DFT results

crystal  system  theory  remark  C_Q (e²qQ/h) of ¹⁷O [MHz]
non-crystalline InGaZnO₄ formed by cooling at 3 kelvin per picosecond  O atom (bonded to 1 Ga and 3 Zn; 2.72 Å from the defect) at an O vacancy holding one H (charge +1; as H on metal; the missing O was bonded to 1 Ga and 3 Zn; nearest metals Ga at 1.8 Å, Zn at 1.9 Å, Zn at 2.9 Å, Zn at 3.1 Å and Ga at 3.3 Å)  LAK on r²SCAN geometries  such values missed their lab check; a learned potential made the glass; includes a lasting rearrangement of the glass  1.70